crystal  symmetry  functional  result
TlSrScCl$_{6}$  P$\bar{3}$1c  r2SCAN+rVV10 shifted to the HSE06 gap  refractive index at long wavelengths 1.77; electronic permittivity 3.12; refractive index at 589 nm 1.81; birefringence at long wavelengths 0.019; birefringence at 589 nm 0.019; Abbe number 29
C$_{8}$H$_{12}$Br$_{2}$O$_{4}$  P2$_{1}$/c  r2SCAN+rVV10 shifted to the HSE06 gap  refractive index at long wavelengths 1.65; electronic permittivity 2.71; refractive index at 589 nm 1.67; birefringence at long wavelengths 0.102; birefringence at 589 nm 0.112; Abbe number 48
NiFe(PO$_{4}$)$_{2}$  P2$_{1}$/m  r2SCAN+U shifted to the HSE06 gap  refractive index at long wavelengths 2.39; electronic permittivity 5.70; refractive index at 589 nm 1.71; birefringence at long wavelengths 0.715; birefringence at 589 nm 1.139; onset of direct absorption at 1 per μm 1.47 eV
Cs2TlAlH6  Fm-3m  r2SCAN shifted to the HSE06 gap  refractive index at long wavelengths 2.26; electronic permittivity 5.12; refractive index at 589 nm 2.53; onset of direct absorption at 1 per μm 2.65 eV; theoretical onset above band gap 0.90 eV; onset of direct absorption at 10 per μm 2.83 eV